Within HSE06 on r2SCAN geometries, an O atom (bonded to 4 Zn at 1.89 to 2.00 Å) in amorphous In-Zn mixed oxide with a molar In-to-Zn ratio of 1:1 (quenched structure 1, no defects) (remark: such values missed their lab check; a learned potential made the glass) is found to have a C_Q(¹⁷O) of 1.00 MHz.